DFT results

β-Si3N4(0001) with 6.0 OH and 6.0 NH per nm², bis(ethylcyclopentadienyl)ruthenium adsorbed on a full inhibitor layer of (dimethylamino)trimethylsilane (bound by SiMe3(NMe2) + H* → SiC3H9* + C2H7N; 2.0 per nm²), 1.50 nm² cell, gas at 10 Pa
functional: transition-state theory on rev-vdW-DF2//r²SCAN+rVV10
remark: not checked against measurements; the slab has a lower form; with estimated vibrations
lg θeq for molecular adsorption at 250 °C, with no reactions considered: -9.8

OH-terminated amorphous SiO2 (4.1 OH nm⁻²), Hf(NO3)4 adsorbed on a full inhibitor layer of acetic acid (bound by AcOH + OH* → C2H3O2* + H2O; 3.4 per nm²), less one molecule per cell,, 1.45 nm² supercell, gas pressure 10 Pa
functional: transition-state theory on ωB97M-V//r²SCAN+rVV10
remark: not checked against measurements; one patch of a glass that a learned potential made; the slab has a lower form; with estimated vibrations
lg θeq for molecular adsorption at 250 °C, with no reactions considered: -1.6